Simulation summary

We ran hybrid DFT (HSE06) on H_i at the SiO2/Al0.25Ga0.75N interface for both polarities of Al0.25Ga0.75N (1.5 Å into amorphous SiO2 from interface 1 (metal-polar Al0.25Ga0.75N(0001)/SiO2), bonded to 1 N at charge +1 and to 1 Al at charge -1) (remark: one site in one model; the H stays a proton, with its electrons on the stack's own atoms; this method missed its lab check) and found that its isotropic Al-27 hyperfine coupling constant of the atom with the largest spin density, charge state 0 is 611.1 MHz.